We ran r²SCAN+rVV10 on the etch step (*Si)(*SiH)2SiH + HF(g) + NH3(g) → (*Si)(*SiH)2SiF + H2(g) + NH3(g) (HF replacing H, with NH3 as the proton's relay) on H-terminated Si(110) (one H per surface Si atom) (lateral cell size: 1.25 nm²) (remark: its k-points omit Γ, so the gap may be too wide) and found that its lowest unoccupied level of the slab (after the step, with any gaseous product gone, relative to vacuum) is -3.37 eV.

When the etch step (*Ge)(*GeH)(*Si)Si(OH) + HF(g) → (*Ge)(*GeH)(*Si)SiF + H2O(g) (HF replacing OH) on Si0.5Ge0.5(100), with OH on each dimer's Si and H on its Ge, on alternate sides of the row (at the Si that starts bonded to O at 1.66, Si at 2.36, Ge at 2.40 and Ge at 2.47 Å, whose 1.66 Å bond breaks, 1.22 nm² cell) is calculated with r²SCAN+rVV10 (remark: its k-points omit Γ, so the gap may be too wide; one random arrangement of the alloy), the lowest unoccupied level of the slab (after the step, with any gaseous product gone, relative to vacuum) is -3.42 eV.

We ran HSE06-D3(BJ)//r²SCAN+rVV10 on the etch step (*O)SiF3 + CH2F2(g) → *OCH2F + SiF4(g) (CH2F2 breaking the last Si-O back bond; once the site has reacted with 2 HF) on amorphous SiO₂ with a surface OH concentration of 4.1 × 10¹⁴ cm⁻² (Si site with initial Si-F bond lengths of 1.56, 1.57 and 1.57 Å and Si-O of 1.60 Å, cleavage of the 1.60 Å bond, 1.45 nm² surface cell) (remark: one patch of a glass that a learned potential made; one site of one small amorphous model; the surface is metastable, as it has a lower form) and found that its lowest unoccupied level of the slab (after the step, with any gaseous product gone, relative to vacuum) is -1.42 eV.

We ran HSE06-D3(BJ)//r²SCAN+rVV10 on the etch step *ZrF4 + *O + HF(g) + HF(g) → *ZrF4-F + *O-H + HF(g) (HF splitting its H-F bond over ZrF4 and O, with a second HF as the proton's relay) on fluorinated monoclinic ZrO2(-111), with 18.0 F per nm² (at a site with one Zr that starts bonded to O at 1.97, O at 1.99, O at 2.24, F at 2.02, F at 2.07, F at 2.16 and F at 2.36 Å, 1.33 nm² cell) (remark: the surface is metastable, as it has a lower form) and found that its lowest unoccupied level of the slab (after the step, with any gaseous product gone, relative to vacuum) is -4.86 eV.

When the etch step (*Ge)2(*GeH)GeH + HF(g) + H2O(g) → (*Ge)2GeHF + *GeH2 + H2O(g) (HF breaking the Ge-Ge dimer bond, with H2O as the proton's relay) on H/Ge(100)-(2×1) with H-Ge-Ge-H dimers (lateral cell size: 1.28 nm²) is calculated with HSE06-D3(BJ)//r²SCAN+rVV10 (remark: its k-points omit Γ, so the gap may be too wide), the lowest unoccupied level of the slab (after the step, with any gaseous product gone, relative to vacuum) is -3.50 eV.

When the etch step (*N)2(*NH)SiH + HF(g) + H2O(g) → (*N)2(*NH)SiF + H2(g) + H2O(g) (HF replacing H, with H2O as the proton's relay) on NH₂/NH-terminated β-Si₃N₄(0001) (6.0 NH₂/nm², 6.0 NH/nm²) (lateral cell size: 1.50 nm²) is calculated with HSE06-D3(BJ)//r²SCAN+rVV10, the lowest unoccupied level of the slab (after the step, with any gaseous product gone, relative to vacuum) is -0.74 eV.

When the etch step (*C)3SiH + HCl(g) → (*C)3SiCl + H2(g) (HCl replacing H) on (0001) face of 4H-SiC with one hydrogen atom bonded to every surface silicon atom (lateral cell size: 0.98 nm²) is calculated with HSE06-D3(BJ)//r²SCAN+rVV10 (remark: on the hexagonally stacked one of this polytype's two terraces), the lowest unoccupied level of the slab (after the step, with any gaseous product gone, relative to vacuum) is -3.25 eV.